According to a collision-limit estimate on ωB97M-V//PBE0-D3(BJ), the gas-phase reaction GeMe3(SiMe3) → GeMe3 + SiMe3 (remark: not checked against measurements) has a log10 of an upper bound on the high-pressure rate constant in s⁻¹ (200 °C) of -15.5, a log10 of an upper bound on the high-pressure rate constant in s⁻¹ (300 °C) of -9.4 and a log10 of an upper bound on the high-pressure rate constant in s⁻¹ (400 °C) of -5.1.